Computed values

| Formula | Space group | System | Method | Remark | Result |
|---|---|---|---|---|---|
| WPd6Zn | P4/mmm | neutral Pd vacancy (next to 8 Pd, 2 W and 2 Zn), 32-atom cell | DFT (r2SCAN) | - | density of states within about 0.4 eV of the Fermi energy 0.459 states/eV per atom |
| Ca2MgAu | P4/mmm, #123 | - | r²SCAN+SOC | - | density of states within about 0.4 eV of the Fermi energy 0.634 states/eV per atom |
| AgCu7 | Cmmm, #65 | - | BEEF-vdW | - | density of states within about 0.4 eV of the Fermi energy 0.283 states/eV per atom |
| Ti4InSiC2 | P-6m2, #187 | boron substitutional on carbon (B_C), 1 in 8 | r²SCAN+SOC | - | density of states within about 0.4 eV of the Fermi energy 0.370 states/eV per atom |
| Ga8Al2N4As5P | Pm, #6 | - | DFT (r2SCAN) | - | density of states within about 0.4 eV of the Fermi energy 0.082 states/eV per atom; E_mix (ref. Ga4AlN2P3 and Ga4AlN2As3, both R3m) 3.661 meV/atom |
| Ga2Al3O8 | C2/m | S substituting for O (site 1 of 3), 1 in 16 | DFT (r2SCAN) | - | density of states within about 0.4 eV of the Fermi energy 0.323 states/eV per atom |
| γ-pentaniobium trisilicide | - | potassium substitutional on niobium (K_Nb) (8-fold site), 1 in 20 | DFT (r2SCAN) | - | density of states within about 0.4 eV of the Fermi energy 0.646 states/eV per atom |
| 2H-tantalum disulphide | - | arsenic substitutional on tantalum (As_Ta), 1 in 8 | r²SCAN+rVV10 | doubtful: the cells may differ in a second way, such as a distortion that only some of them made, so their differences needn't come from the stated change | density of states within about 0.4 eV of the Fermi energy 0.445 states/eV per atom |
| HfTaAl4 | F-43m | neutral Al-on-Hf antisite, 48-atom cell | hybrid DFT (HSE06) | - | density of states within about 0.4 eV of the Fermi energy 0.353 states/eV per atom |
| PtPd3Ni4Si8 | Pm, #6 | aluminum substitutional on nickel (Al_Ni) (10-fold site), 1 in 8 | BEEF-vdW | - | density of states within about 0.4 eV of the Fermi energy 0.312 states/eV per atom |
| CrTiHfN3 | Cm, #8 | - | DFT (r2SCAN) | - | density of states within about 0.4 eV of the Fermi energy 0.383 states/eV per atom; degree of spin polarisation around EF 5.74 %; max. atomic spin moment ms 2.433 Bohr magnetons |
| Ta10Ge7 | P-31m, #162 | - | hybrid DFT (HSE06) | - | density of states within about 0.4 eV of the Fermi energy 0.375 states/eV per atom |